When the gas-phase protolysis WH3Br2 + H2 → WH4Br + HBr is calculated with collision-limit rate theory on PBE0-D3(BJ)//ωB97X-D3(BJ) (remark: the same calculation in ωB97M-V missed its lab check on rates; no saddle was found, and the real rate may be far lower; strong spin-orbit coupling is left out), the log10 of an upper bound on the rate constant in cm³ molecule⁻¹ s⁻¹ (100 °C, high-pressure limit) is -28.5, the log10 of an upper bound on the rate constant in cm³ molecule⁻¹ s⁻¹ (200 °C, high-pressure limit) is -24.1, the log10 of an upper bound on the rate constant in cm³ molecule⁻¹ s⁻¹ (300 °C, high-pressure limit) is -21.2 and the log10 of an upper bound on the rate constant in cm³ molecule⁻¹ s⁻¹ (400 °C, high-pressure limit) is -19.2.
When the gas-phase ligand exchange AlH(CH3CH(CH3)O)(CH3) + BH3 → AlH2(CH3CH(CH3)O) + BH2CH3 is calculated with collision-limit rate theory on PW6B95-D3(BJ)//ωB97X-D3(BJ) (remark: not checked against measurements; no saddle was found, and the real rate may be far lower; the pair may be trapped as a complex), the log10 of an upper bound on the rate constant in cm³ molecule⁻¹ s⁻¹ (100 °C, high-pressure limit) is -9.2, the log10 of an upper bound on the rate constant in cm³ molecule⁻¹ s⁻¹ (200 °C, high-pressure limit) is -9.2, the log10 of an upper bound on the rate constant in cm³ molecule⁻¹ s⁻¹ (300 °C, high-pressure limit) is -9.1 and the log10 of an upper bound on the rate constant in cm³ molecule⁻¹ s⁻¹ (400 °C, high-pressure limit) is -9.1.
When the protonolysis reaction Al(NH2)2F(g) + NH3(g) → Al(NH2)3(g) + HF(g) is calculated with collision-limit rate theory on r2SCAN-D4//ωB97X-D3(BJ) (remark: the same calculation in ωB97M-V missed its lab check on rates; no saddle was found, and the real rate may be far lower), the log10 of an upper bound on the rate constant in cm³ molecule⁻¹ s⁻¹ (100 °C, high-pressure limit) is -24.4, the log10 of an upper bound on the rate constant in cm³ molecule⁻¹ s⁻¹ (200 °C, high-pressure limit) is -21.2, the log10 of an upper bound on the rate constant in cm³ molecule⁻¹ s⁻¹ (300 °C, high-pressure limit) is -19.1 and the log10 of an upper bound on the rate constant in cm³ molecule⁻¹ s⁻¹ (400 °C, high-pressure limit) is -17.6.
We ran collision-limit rate theory on PBE0-D3(BJ)//ωB97X-D3(BJ) on the vapor-phase conversion of VCl4 and BH3 into VHCl3 and BH2Cl by exchange of ligands (remark: not checked against measurements; no saddle was found, and the real rate may be far lower; a second search found a slower path, over a saddle) and found that its log10 of an upper bound on the rate constant in cm³ molecule⁻¹ s⁻¹ (100 °C, high-pressure limit) is -11.7, its log10 of an upper bound on the rate constant in cm³ molecule⁻¹ s⁻¹ (200 °C, high-pressure limit) is -10.8, its log10 of an upper bound on the rate constant in cm³ molecule⁻¹ s⁻¹ (300 °C, high-pressure limit) is -10.1 and its log10 of an upper bound on the rate constant in cm³ molecule⁻¹ s⁻¹ (400 °C, high-pressure limit) is -9.7.
We ran collision-limit rate theory on ωB97M-V//ωB97X-D3(BJ) on the gas-phase ligand exchange WH3Cl2 + BH3 → WH4Cl + BH2Cl (remark: not checked against measurements; no saddle was found, and the real rate may be far lower; the pair may be trapped as a complex; strong spin-orbit coupling is left out) and found that its log10 of an upper bound on the rate constant in cm³ molecule⁻¹ s⁻¹ (100 °C, high-pressure limit) is -15.5, its log10 of an upper bound on the rate constant in cm³ molecule⁻¹ s⁻¹ (200 °C, high-pressure limit) is -14.0, its log10 of an upper bound on the rate constant in cm³ molecule⁻¹ s⁻¹ (300 °C, high-pressure limit) is -13.0 and its log10 of an upper bound on the rate constant in cm³ molecule⁻¹ s⁻¹ (400 °C, high-pressure limit) is -12.2.
We ran collision-limit rate theory on PBE0-D3(BJ)//ωB97X-D3(BJ) on the gas-phase protolysis Ru(CH3O)F4 + CH3OH → Ru(CH3O)2F3 + HF (remark: the same calculation in ωB97M-V missed its lab check on rates; no saddle was found, and the real rate may be far lower; a ground state's spin is unsure; needs a change of spin, so may be far slower) and found that its log10 of an upper bound on the rate constant in cm³ molecule⁻¹ s⁻¹ (100 °C, quartet path, high-pressure limit) is -9.5, its log10 of an upper bound on the rate constant in cm³ molecule⁻¹ s⁻¹ (200 °C, quartet path, high-pressure limit) is -9.7, its log10 of an upper bound on the rate constant in cm³ molecule⁻¹ s⁻¹ (300 °C, quartet path, high-pressure limit) is -9.8 and its log10 of an upper bound on the rate constant in cm³ molecule⁻¹ s⁻¹ (400 °C, quartet path, high-pressure limit) is -9.9.
We ran collision theory for hard spheres 5 Å across on the protonolysis reaction IrCl3 + (CH3)2NNH2 → Ir(CH3N(CH3)NH)Cl2 + HCl in the gas phase (remark: not checked against measurements; no saddle was found, and the real rate may be far lower; needs a change of spin, so may be far slower) and found that its log10 of an upper bound on the rate constant in cm³ molecule⁻¹ s⁻¹ (100 °C, singlet path, high-pressure limit) is -9.5, its log10 of an upper bound on the rate constant in cm³ molecule⁻¹ s⁻¹ (200 °C, singlet path, high-pressure limit) is -9.5, its log10 of an upper bound on the rate constant in cm³ molecule⁻¹ s⁻¹ (300 °C, singlet path, high-pressure limit) is -9.4 and its log10 of an upper bound on the rate constant in cm³ molecule⁻¹ s⁻¹ (400 °C, singlet path, high-pressure limit) is -9.4.
When the vapor-phase conversion of ScH2Br and SiH4 into ScH3 and SiH3Br by exchange of ligands is calculated with collision-limit rate theory on ωB97M-V//ωB97X-D3(BJ) (remark: not checked against measurements; no saddle was found, and the real rate may be far lower), the log10 of an upper bound on the rate constant in cm³ molecule⁻¹ s⁻¹ (100 °C, high-pressure limit) is -29.6, the log10 of an upper bound on the rate constant in cm³ molecule⁻¹ s⁻¹ (200 °C, high-pressure limit) is -25.3, the log10 of an upper bound on the rate constant in cm³ molecule⁻¹ s⁻¹ (300 °C, high-pressure limit) is -22.5 and the log10 of an upper bound on the rate constant in cm³ molecule⁻¹ s⁻¹ (400 °C, high-pressure limit) is -20.5.
When the vapor-phase conversion of ScBr3 and GeH4 into ScHBr2 and GeH3Br by exchange of ligands is calculated with collision-limit rate theory on PBE0-D3(BJ)//ωB97X-D3(BJ) (remark: not checked against measurements; no saddle was found, and the real rate may be far lower), the log10 of an upper bound on the rate constant in cm³ molecule⁻¹ s⁻¹ (100 °C, high-pressure limit) is -28.8, the log10 of an upper bound on the rate constant in cm³ molecule⁻¹ s⁻¹ (200 °C, high-pressure limit) is -24.3, the log10 of an upper bound on the rate constant in cm³ molecule⁻¹ s⁻¹ (300 °C, high-pressure limit) is -21.3 and the log10 of an upper bound on the rate constant in cm³ molecule⁻¹ s⁻¹ (400 °C, high-pressure limit) is -19.2.
We ran collision-limit rate theory on PBE0-D3(BJ)//ωB97X-D3(BJ) on the gas-phase protolysis Ni(NH2)Cl + NH3 → Ni(NH2)2 + HCl (remark: the same calculation in ωB97M-V missed its lab check on rates; no saddle was found, and the real rate may be far lower) and found that its log10 of an upper bound on the rate constant in cm³ molecule⁻¹ s⁻¹ (100 °C, high-pressure limit) is -24.5, its log10 of an upper bound on the rate constant in cm³ molecule⁻¹ s⁻¹ (200 °C, high-pressure limit) is -21.3, its log10 of an upper bound on the rate constant in cm³ molecule⁻¹ s⁻¹ (300 °C, high-pressure limit) is -19.2 and its log10 of an upper bound on the rate constant in cm³ molecule⁻¹ s⁻¹ (400 °C, high-pressure limit) is -17.7.
When the gas-phase protolysis Cu(P(CH3)3)(acac) + HCOOH → Cu(P(CH3)3)(HCOO) + Hacac (Hacac: acetylacetone (enol), acac: acetylacetonate) is calculated with collision-limit rate theory on PW6B95-D3(BJ)//ωB97X-D3(BJ) (remark: the same calculation in ωB97M-V missed its lab check on rates; no saddle was found, and the real rate may be far lower), the log10 of an upper bound on the rate constant in cm³ molecule⁻¹ s⁻¹ (100 °C, high-pressure limit) is -9.7, the log10 of an upper bound on the rate constant in cm³ molecule⁻¹ s⁻¹ (200 °C, high-pressure limit) is -9.5, the log10 of an upper bound on the rate constant in cm³ molecule⁻¹ s⁻¹ (300 °C, high-pressure limit) is -9.5 and the log10 of an upper bound on the rate constant in cm³ molecule⁻¹ s⁻¹ (400 °C, high-pressure limit) is -9.4.
When the protonolysis reaction Sc(CH3O)2Cl(g) + CH3OH(g) → Sc(CH3O)3(g) + HCl(g) is calculated with collision-limit rate theory on ωB97M-V//ωB97X-D3(BJ) (remark: this method missed its lab check on rates; no saddle was found, and the real rate may be far lower), the log10 of an upper bound on the rate constant in cm³ molecule⁻¹ s⁻¹ (100 °C, high-pressure limit) is -16.3, the log10 of an upper bound on the rate constant in cm³ molecule⁻¹ s⁻¹ (200 °C, high-pressure limit) is -15.0, the log10 of an upper bound on the rate constant in cm³ molecule⁻¹ s⁻¹ (300 °C, high-pressure limit) is -14.1 and the log10 of an upper bound on the rate constant in cm³ molecule⁻¹ s⁻¹ (400 °C, high-pressure limit) is -13.5.